Computed values

Crystal; Symmetry; System; Theory; Remark; Result
InAlN2; Pna21, no. 33; [010] axis strained by +2%, remaining dimensions unchanged; MACE-MPA-0 (machine-learned potential); -; "energy relative to the unstrained cell 3.828 meV/atom; uniaxial stress, positive in tension 4.601 GPa"
WMoS4; -; sheet, +2% uniaxial strain along a shortest lattice vector, other dimensions held; PBEsol; -; "energy relative to the unstrained cell 4.755 meV/atom; uniaxial stress, positive in tension 2.730 N/m"
cubic perovskite rubidium trifluorozincate; Pm-3m, no. 221; (111) plane strained biaxially by +1.5%, remaining dimensions unchanged; PBE; -; "energy relative to the unstrained cell 3.152 meV/atom; mean in-plane stress, positive in tension 2.224 GPa"
t-elemental selenium; -; (0001) biaxial strain, ε = +0.5%; r2SCAN+rVV10; -; "energy relative to the unstrained cell 0.008 meV/atom; mean in-plane stress, positive in tension 0.103 GPa"
L11 NiCu; -; uniaxially strained by +3% along [0001]; PET-OMat-S (machine-learned potential); -; "energy relative to the unstrained cell 8.284 meV/atom; uniaxial stress, positive in tension 7.821 GPa"
BaCd4La; F-43m, no. 216; uniaxially strained by -1.5% along [001]; PET-OMAD-S (machine-learned potential); -; "energy relative to the unstrained cell 0.979 meV/atom; uniaxial stress, positive in tension -0.799 GPa"
TaPtS4; -; 2D slab, strained +3% along both in-plane axes; PBE; doubtful; energy relative to the unstrained cell 16.86 meV/atom
RuCoIrPtSi8; Pmm2; +1.2% biaxial strain in the (001) plane; PET-OMat-S (machine-learned potential); -; "energy relative to the unstrained cell 2.309 meV/atom; mean in-plane stress, positive in tension 1.934 GPa"